r2SCAN meta-GGA predicts that Re4YSi2 (P42/mnm) has a states at Fermi level with spin-orbit coupling of 0.48 per eV per atom. r2SCAN meta-GGA gives Y6As2P3S (C2/m) an electrons per atom (filled shells, Y 4d) of 2.0, an electrons per atom (filled shells, As 4s) of 1.5, a band centre from the Fermi level (filled shells, As 4s) of -10.90 eV, an electrons per atom (filled shells, As 4p) of 4.0, a band centre from the Fermi level (filled shells, As 4p) of -2.76 eV and an electrons per atom (filled shells, P 3p) of 4.0. r2SCAN meta-GGA gives BeLi2GeSe4 (I-4) a bulk modulus of 42 GPa. r2SCAN meta-GGA gives NdLiGeO4 (Pbcn) a shear modulus of 69.1 GPa, a Young's modulus of 178 GPa, a Poisson ratio of 0.28, a density of 5.80 g/cm³, a hydrostatic bulk modulus of 136 GPa and a universal anisotropy index of 0.10. r2SCAN meta-GGA gives Ag2Na (Fd-3m) a reflectance (450 nm) of 74 %, a reflectance (550 nm) of 82 %, a reflectance (633 nm) of 82 % and a reflectance (650 nm) of 82 %. r²SCAN+rVV10 predicts that SnCsBrF2 (Cm) has a calculated band gap of 3.7 eV. HSE06 hybrid DFT predicts that half-Heusler SnAuEr (F-43m) (remark: 4f levels left out) has a calculated band gap of 0.2 eV. r²SCAN+rVV10 predicts that Sc2Cl3 (C2/m) has a hole mass (at 21° from [101]) of 2.1 m_e, a hole mass (along b) of 3.8 m_e and a hole mass (at 8° from [10−1]) of 24 m_e.